First-principles data

Ni3SnN (Pm-3m), -3% biaxial strain in the (111) plane
functional: GGA-PBEsol
calculated band gap Eg: 0.00 eV

TiMo3 (P4/mmm)
functional: rSCAN
DOS near EF (about ±0.2 eV): 0.702 states/eV per atom
mean magnitude of the group velocity on the Fermi surface: 5.810 10⁵ m/s

Zn3STe2 (Cc)
functional: GGA-PBEsol
max. Γ phonon freq. (computed cell): 295.7 cm-1
harmonic mean of the directional hole effective masses: 0.253 m_e

SrZn2Ga3 (P6/mmm)
functional: PET-OMat-S (machine-learned potential)
elastic stiffness c44: 15.09 GPa
Poisson's ratio (Hill): 0.300
vL (polycrystal): 3.615 km/s
aggregate shear-wave velocity VS: 1.933 km/s
Debye temperature from elastic constants: 235.1 K

Nb3MoAl2C2 (P3m1)
functional: PET-OMAD-S (machine-learned potential)
bulk modulus K: 167 GPa

Ta3ZrW2 (P4/mmm), +3% uniaxial strain parallel to [001]
functional: GGA-PBEsol
calculated band gap Eg: 0.00 eV

Mg4Hg2Te5S (P1)
functional: PET-OMAD-S (machine-learned potential)
aggregate shear-wave velocity VS: 1.476 km/s
Debye temperature from elastic constants: 156.2 K

Cs2Ac2SeS3 (Pm)
functional: HISS
remark: doubtful: it includes the strain energy of another functional's geometry
E_mix (ref. CsAcS2 and CsAcSe2, both R-3m): 3.687 meV atom⁻¹

CdZnGeSe4 (I-4), +2.4% uniaxial strain parallel to [100]
functional: DD-RSH-CAM
calculated direct gap Eg,dir: 2.109 eV

NiAu2Zn (Fm-3m)
functional: mBEEF
average volume per atom: 14.4 Å³ per atom

ZrHgTe2 (R-3m)
functional: LAK
remark: doubtful: it includes the strain energy of another functional's geometry
E_form: -0.69 eV/atom

LuZrPSe (R3m)
functional: GGA-PBEsol
ρ × λ (directional average): 42.49 10⁻¹⁶ Ω m²
in-plane ρ0 × λ (⊥ c): 35.79 10⁻¹⁶ Ω m²
out-of-plane (c-axis) ρλ product: 67.93 10⁻¹⁶ Ω m²
Poisson's ratio (Hill): 0.267
vL (polycrystal): 4.891 km/s
aggregate shear-wave velocity VS: 2.759 km/s